Simulation summary

Compound; Space group; Case; Functional; Remark; Result; measured
alpha-quartz SiO2; P3221; Zr on Si's site next to interstitial F; r²SCAN; "Zr_Si–F_i can rearrange into a lower defect; F_i can rearrange into a lower defect"; "binding energy (positive if they attract) (Zr_Si(0) + F_i(0) → Zr_Si–F_i(0)) 0.87 eV; binding energy (positive if they attract) (Zr_Si(0) + F_i(-1) → Zr_Si–F_i(-1)) 0.97 eV"; -
hafnon (HfO4Si); -; substitutional Y on the Hf site; HSE; -; "transition level above valence band (0/-1) 0.31 eV; transition level below conduction band (0/-1) 6.93 eV"; -
TeZn; -; diffusion of interstitial Fe, q=0, unpaired electrons: 2; RPA+ on HSE06's orbitals; "The search reached its limit of time before it had tried every likely hop, so a lower path is likelier than usual; By HSE06's final energies the form with 4 unpaired electrons is 0.06 eV lower, but its own barrier failed a test; this method missed its lab check"; migration barrier (in all three dimensions) 0.51 eV; -
MnP-type FeP; Pnma; (011) surface, ending in P over Fe; r²SCAN; -; surface energy 1.7 J/m²; -
danburite (B2CaO8Si2); -; (001) slab, Si2O2 termination above O; r²SCAN; -; "filled surface states above valence top 0.41 eV; empty surface states below conduction bottom 0.26 eV; tensile surface stress averaged over directions 0.5 N/m"; -
Na2O4Pd3(011) surface; Immm; Pd termination above O, from the bulk band edges; r²SCAN; -; electron affinity 3.6 eV; -
HgS3Zn2; Fdd2; substitutional Li on the Zn site, 8a (0, 0, 0.5); r2SCAN with HSE06 band edges; -; "transition level above valence band (+1/0) 0.03 eV; transition level below conduction band (+1/0) 2.08 eV; transition level above valence band (0/-1) 0.06 eV; transition level below conduction band (0/-1) 2.05 eV"; -
orthorhombic InLaO3; Pnma; substitutional Sn on the In site, growth conditions giving the lowest defect formation energy; r2SCAN with HSE06 band edges; further charges may be stable; "formation energy with Fermi level at valence band top (charge +1) -2.80 eV; formation energy with Fermi level at valence band top (charge -1) 5.85 eV"; -
GaInMnS4; R3m; -; r2SCAN+rVV10; -; calculated layer band gap 0.00 eV; -
ordered ZnSn0.5Ge0.5P2(101) surface; I-4; half a plane of P termination above Zn, from the bulk band edges; HSE; -; ionization potential 5.1 eV; -
AgAlCdTe3; Cm; -; r2SCAN+rVV10; -; formation energy -0.4 eV per atom; -
CaVScO4; P21/c; random alloy; r2SCAN+U; -; "mixing energy 12.2 meV/atom; interaction parameter 0.171 eV per shared site; density 4.25 g/cm³; volume above Vegard's law 0.1 %"; -
alpha′H-Ca2O4Si(010) surface; -; half a plane of Ca termination above O, from the bulk band edges; HSE; -; electron affinity -0.2 eV; -
Ni5P2; P63cm; (10-11) surface, ending in Ni over P (out of NiP), Ni and Ni; r²SCAN; -; work function 4.9 eV; -
luzonite Ga0.75Al0.25As; P-43m; -; r²SCAN; -; calculated band gap 1.3 eV; Ga0.75Al0.25As (alloy, F-43m): band gap = 1.81 eV (film, 300 K, direct, reflectivity)
Ba2O10W3(100) surface; C2/m; half a plane of O termination above O; r2SCAN+U; -; moment within spheres of topmost atoms (W) 0.27 μB; -